Calculated properties

HfZr4 (Immm) was studied in MACE-MPA-0 (machine-learned potential), where its Voigt–Reuss–Hill shear modulus equals 45.38 GPa, its Young's modulus (Voigt–Reuss–Hill average) equals 119.3 GPa, its Poisson's ratio ν_H in the Hill approximation equals 0.314, its longitudinal sound speed in the polycrystalline material equals 4.606 km s⁻¹, its transverse elastic wave velocity in the polycrystal equals 2.398 km s⁻¹ and its θ_D from elastic constants equals 281.4 K.
Mg4NbBiN6 (Cm) was studied in DFT-PBEsol, where its Voigt–Reuss–Hill shear modulus equals 50.49 GPa, its Young's modulus (Voigt–Reuss–Hill average) equals 132.4 GPa, its Poisson's ratio ν_H in the Hill approximation equals 0.311, its longitudinal sound speed in the polycrystalline material equals 6.157 km s⁻¹ and its transverse elastic wave velocity in the polycrystal equals 3.227 km s⁻¹.
Sr4MnCuO6 (C2/m) was studied in CHGNet 0.3.0 (machine-learned potential), where its Voigt–Reuss–Hill shear modulus equals 40.08 GPa, its Young's modulus (Voigt–Reuss–Hill average) equals 104.8 GPa, its highest Γ-point phonon frequency of the simulation cell equals 537.1 1/cm, its alloy formation enthalpy from the Immm parent compounds Sr2CuO3 and Sr2MnO3 equals -13.76 meV/atom, its Poisson's ratio ν_H in the Hill approximation equals 0.308 and its longitudinal sound speed in the polycrystalline material equals 5.304 km s⁻¹.
Within DFT-PBEsol, FrRbKNaOBr2 (Imm2) is found to have a Voigt–Reuss–Hill shear modulus of 6.72 GPa, a Young's modulus (Voigt–Reuss–Hill average) of 17.70 GPa, a highest Γ-point phonon frequency of the simulation cell of 321.1 1/cm, an alloy formation enthalpy from the I4mm parent compounds FrRbK2OBr2 and FrRbNa2OBr2 of -4.245 meV/atom, a Poisson's ratio ν_H in the Hill approximation of 0.318 and a longitudinal sound speed in the polycrystalline material of 2.485 km s⁻¹.